Formula & System & Method & Remark & Defect level (+3/+2) above E$_{V}$ of 4H-SiC [eV] \\
\hline
a Si vacancy with added 2 H near the interface of SiO2 on the polar faces of 4H-SiC & 0.7 Å into the 4H-SiC from interface 1, the Si face, (0001), of 4H-SiC against SiO2 & TASK & one site in one model; a metastable level in HSE06; the passivant doesn't stay bonded at the defect; the defect moves or rebonds away from this site; includes a wider rearrangement of the stack; its depth differs with its charge; the same calculation in HSE06 missed its lab check & 0.70 \\